ordered Hf0.6Zr0.4N (space group R-3m) (at 4 GPa) was studied in PET-OMAD-S (machine-learned potential), where its volume equals 11.4 A^3/atom.
Rb2AuCuO2 (space group C2/m) was studied in PBEsol, where its average distance from the Rb site to its 3 nearest neighbors equals 2.846 Å.